Relaxed structures from a DFT study of the reaction Ga(CH3)3(g) → Ga(CH3)2* + CH3* (dissociative adsorption; Ga(CH3)2 goes to the N atom and CH3 to the In atom) at two top atoms that face each other across a trough (bare In and bare N) on clean InN(10-10)

They can include metastable forms and reference structures, such as a clean host or a free molecule. Learned potentials proposed many of the starting structures, and made any amorphous part.

A slab (C3GaH25In48N48), relaxed in r2SCAN+rVV10 with the first 48 atoms held:
125
Lattice="14.1508 0 0 0 11.4112 0 0 0 25" pbc="T T F"
H 0 5.147 6
H 3.538 5.147 6
H 7.075 5.147 6
H 10.613 5.147 6
H 0 10.852 6
H 3.538 10.852 6
H 7.075 10.852 6
H 10.613 10.852 6
H 0 2.487 6.701
H 3.538 2.487 6.701
H 7.075 2.487 6.701
H 10.613 2.487 6.701
H 0 8.193 6.701
H 3.538 8.193 6.701
H 7.075 8.193 6.701
H 10.613 8.193 6.701
In 0 0 7.658
In 3.538 0 7.658
In 7.075 0 7.658
In 10.613 0 7.658
N 0 2.165 7.658
N 3.538 2.165 7.658
N 7.075 2.165 7.658
N 10.613 2.165 7.658
In 0 5.706 7.658
In 3.538 5.706 7.658
In 7.075 5.706 7.658
In 10.613 5.706 7.658
N 0 7.87 7.658
N 3.538 7.87 7.658
N 7.075 7.87 7.658
N 10.613 7.87 7.658
In 1.769 2.853 8.68
In 5.307 2.853 8.68
In 8.844 2.853 8.68
In 12.382 2.853 8.68
N 1.769 5.018 8.68
N 5.307 5.018 8.68
N 8.844 5.018 8.68
N 12.382 5.018 8.68
In 1.769 8.558 8.68
In 5.307 8.558 8.68
In 8.844 8.558 8.68
In 12.382 8.558 8.68
N 1.769 10.723 8.68
N 5.307 10.723 8.68
N 8.844 10.723 8.68
N 12.382 10.723 8.68
N 1.779 2.133 10.708
N 5.307 2.13 10.701
N 8.834 2.134 10.708
N 12.382 2.132 10.702
In 1.768 5.653 10.736
In 5.307 5.654 10.735
In 8.845 5.653 10.736
In 12.382 5.659 10.737
N 1.764 7.834 10.701
N 5.307 7.836 10.706
N 8.849 7.834 10.701
N 12.382 7.839 10.708
In 1.772 11.366 10.737
In 5.307 11.367 10.726
In 8.842 11.366 10.737
In 12.382 11.363 10.732
In 3.552 2.846 11.718
In 7.061 2.846 11.718
In 0.002 2.85 11.693
In 10.611 2.85 11.693
In 0.001 8.55 11.705
In 3.53 8.544 11.691
In 7.083 8.544 11.691
In 10.612 8.55 11.705
N -0.001 5.004 11.767
N 3.538 4.999 11.76
N 7.075 4.999 11.761
N 10.614 5.004 11.768
N 0.001 10.703 11.755
N 3.55 10.699 11.768
N 7.064 10.699 11.767
N 10.612 10.703 11.755
N 3.57 2.124 13.796
N 7.043 2.124 13.796
N 10.62 2.119 13.773
N 14.144 2.119 13.773
N 0.011 7.826 13.795
N 3.509 7.81 13.772
N 7.104 7.81 13.773
N 10.602 7.826 13.795
In 3.534 5.645 13.876
In 7.079 5.645 13.876
In 0.006 5.668 13.887
In 10.608 5.668 13.887
In 3.534 11.382 13.855
In 7.08 11.382 13.854
In 10.624 11.377 13.864
In 14.141 11.377 13.864
In 1.773 2.978 14.541
In 8.84 2.978 14.541
In 12.382 3.012 14.545
In 5.306 8.587 14.522
In 1.77 8.721 14.582
In 8.843 8.721 14.582
In 12.382 8.7 14.553
In 5.306 3.004 14.705
N 1.768 4.998 14.817
N 8.845 4.998 14.817
N 12.382 5.031 14.824
N 5.307 5.055 14.834
N 5.307 10.645 14.816
N 12.382 10.722 14.816
N 1.766 10.751 14.793
N 8.848 10.751 14.792
H 4.381 1.643 16.465
H 6.221 1.646 16.466
Ga 5.308 10.744 16.854
C 5.301 1.358 16.998
H 3.673 8.732 17.042
H 6.964 8.749 17.04
H 2.748 10.247 17.099
H 7.874 10.272 17.11
C 3.666 9.763 17.434
C 6.958 9.778 17.438
H 5.3 1.859 17.965
H 3.637 9.66 18.523
H 6.981 9.669 18.526
